Task: estimate the DFT-r2SCAN result for the (031) surface of YTiNbO6 (P21/c).
Answer: γ_surf 1.2 J/m²

Task: estimate the DFT-r2SCAN result for the (31-2) surface of Zr2CuGa3 (Cm).
Answer: γ_surf 1.7 J/m²